Simulation summary

Compound & Case & Functional & Remark & Quadrupole coupling C_Q of ¹⁷O [MHz] \\
\hline
low-density non-crystalline InGaZnO$_4$ (mass density 4.75 g/cm³) & O atom (bonded to 2 In and 1 Zn; 3.43 Å from the defect) at interstitial H (charge +1; as a hydroxyl; nearest metals Zn at 2.5 Å, In at 2.6 Å, Ga at 2.6 Å, Zn at 2.6 Å and Zn at 2.8 Å) & HSE06 on r2SCAN geometries & such values missed their lab check; a learned potential made the glass; includes a lasting rearrangement of the glass & 5.22 \\